Computed values

According to G₀W₀@r2SCAN + r2SCAN relaxation energies, a Mo interstitial defect (Moᵢ) in silicon carbodiimide nitride (Si₂CN₄) in No. 41 (remark: a lower state may be missing; less sure for a partly filled d or f shell; an unsure finite-size correction; the host's gap may be too narrow; not converged with the cell's size; not checked against measurements) has a (+2/+1) level relative to the valence band maximum of 1.72 eV.
At the HSE06 level, an In antisite on the P site (In_P) in indium(III) phosphide (InP) (total magnetic moment 2 μB for q = +2 and 3 μB for q = +1) (remark: the spin is unsure) shows a (+2/+1) level relative to the valence band maximum of 0.21 eV and a (+2/+1) level's depth below the conduction band minimum of 1.14 eV.
According to r²SCAN, a defect pair of Mg replacing Si and Ti replacing Si (Mg_Si–Ti_Si) in beta-trisilicon tetranitride in No. 176 (total magnetic moment 0 μB for q = 0 and 1 μB for q = -1, metastable configuration at q = -1) (remark: the spin is unsure; this method missed its lab check) has a (0/−1) level relative to the valence band maximum of 0.25 eV and a (0/−1) level's depth below the conduction band minimum of 4.74 eV.
According to r²SCAN, a defect pair of Al replacing Si and an O vacancy (Al_Si–V_O) in disilicon dinitride oxide (Si₂N₂O) in No. 36 (energetically preferred configuration in each charge state) (remark: not checked against measurements) has a (+1/−1) level relative to the valence band maximum of 1.45 eV, a pressure coefficient of ε(+1/-1) − EV of -19 meV/GPa and a pressure derivative of the (+1/-1) level depth below the conduction-band minimum of 85 meV/GPa.
According to r²SCAN, Mg on Al's site next to Mg on Al's site in wurtzite AlN in P63mc (in its lowest form at each charge) (remark: one charge would lose its carrier to a band; not checked against measurements) has a (+1/0) level relative to the valence band maximum of -0.13 eV, a pressure coefficient of ε(+1/0) − EV of -3 meV/GPa and a pressure derivative of the (+1/0) level depth below the conduction-band minimum of 45 meV/GPa.
According to HISS, Pd on Ga's site in zinc-blende GaP in F-43m (net spin 3 μB at charge 0 and 2 μB at charge -1) (remark: the spin is unsure; this method missed its lab check) has a (0/−1) level relative to the valence band maximum of 0.91 eV and a (0/−1) level's depth below the conduction band minimum of 1.63 eV.
At the HISS level, Bi replacing Ga (Bi_Ga) in gallium(III) arsenide (GaAs) (total magnetic moment 1 μB for q = +1 and 0 μB for q = 0) (remark: this method missed its lab check) shows a (+1/0) level relative to the valence band maximum of 0.97 eV and a (+1/0) level's depth below the conduction band minimum of 0.74 eV.
According to HSE06, a defect pair of Ca replacing Ga and Fe replacing Ga (Ca_Ga–Fe_Ga) in gallium(III) nitride (GaN) (energetically preferred configuration in each charge state) (remark: not checked against measurements) has a (+1/0) level relative to the valence band maximum of 0.08 eV, a pressure coefficient of ε(+1/0) − EV of -6 meV/GPa and a pressure derivative of the (+1/0) level depth below the conduction-band minimum of 44 meV/GPa.
According to HSE06, a defect pair of substitutional As and a native C interstitial (As_C–Cᵢ) in carbon (C) in No. 227 (energetically preferred configuration in each charge state) has a (0/−1) level relative to the valence band maximum of 4.25 eV, a pressure coefficient of ε(0/-1) − EV of 2 meV/GPa and a pressure derivative of the (0/-1) level depth below the conduction-band minimum of 4 meV/GPa.
According to HSE06, interstitial O in amorphous In-Ga-Zn oxide (In:Ga:Zn = 5:1:6) (at a site where it rests at charge 0 as a peroxide ion, with O bonded to Zn at 1.97 Å, Zn at 1.99 Å, and O bonded to In at 2.15 Å, In at 2.24 Å) (remark: a learned potential made the glass; not checked against measurements, and a related check on crystals missed; one site in one model; includes a lasting rearrangement of the glass) has a (0/−2) level relative to the valence band maximum of 1.61 eV.
At the HSE06 level, a defect pair of substitutional Sb and substitutional Te (Sb_Si–Te_Si) in elemental silicon (Si) (energetically preferred configuration in each charge state) shows a (+1/0) level relative to the valence band maximum of 1.05 eV, a pressure coefficient of ε(+1/0) − EV of -12 meV/GPa and a pressure derivative of the (+1/0) level depth below the conduction-band minimum of -6 meV/GPa.
According to G₀W₀@r2SCAN + r2SCAN relaxation energies, Ca on Si's site in ZrSiO4 in I41/amd (remark: a charge may not be stable; the host's gap may be too narrow; the carriers probably lie mostly on the host's atoms; not converged with the cell's size; not checked against measurements) has a (+3/+2) level relative to the valence band maximum of 0.56 eV and a (+2/+1) level relative to the valence band maximum of 1.49 eV.
At the HSE06 level, Sc on Si's site in α-quartz SiO2 in P3221 (remark: not converged with the cell's size; less sure for a partly filled d or f shell; a charge may not be stable; the carriers may be the host's own; the host's gap may be too narrow; not checked against measurements) shows a (+3/+2) level relative to the valence band maximum of 0.30 eV, a (+2/+1) level relative to the valence band maximum of 0.36 eV and a (+2/+1) level's depth below the conduction band minimum of 7.46 eV.
At the HSE06 level, Nb on Hf's site next to interstitial F in monoclinic HfO2 in P21/c (in its lowest form at each charge) (remark: not checked against measurements) shows a (+1/0) level relative to the valence band maximum of 1.01 eV, a pressure coefficient of ε(+1/0) − EV of 15 meV/GPa and a pressure derivative of the (+1/0) level depth below the conduction-band minimum of -15 meV/GPa.
At the G₀W₀@r2SCAN + r2SCAN relaxation energies level, Sc replacing Al (Sc_Al) in Al₇BN₈ in No. 8 (chemically ordered alloy, 4b site, 4 N neighbors, mean bond length 1.90 Å) (remark: less sure for a partly filled d or f shell; the host's gap may be too narrow; not converged with the cell's size; not checked against measurements) shows a (0/−1) level relative to the valence band maximum of 5.02 eV.
According to DD-r2SCAN, S replacing O (S_O) in β-gallia in No. 12 (oxygen site having 3 gallium neighbours, mean distance 1.91 Å, excess of spin-up over spin-down worth 0 μB at charge +2 and 1 μB at charge +1) (remark: one charge is never the lowest (negative U)) has a (+2/+1) level relative to the valence band maximum of 2.63 eV and a (+2/+1) level's depth below the conduction band minimum of 2.91 eV.